Calculated properties

We ran r²SCAN on HSE06 geometries on B on Si's site next to P on Si's site in α-quartz SiO2 [P3221] (charge -1, spin 1/2, about C1 symmetry, nucleus: O with 1 P at 1.61 Å and 1 Si at 1.62 Å, 1.61 Å from the atom with the most spin, the higher in isotropic coupling's size of 2 such) (remark: this charge is never the stable one) and found that its quadrupole coupling eQVzz/h of ¹⁷O is -7.40 MHz and its net spin on the atom (in its Voronoi cell) is 0.028 electrons.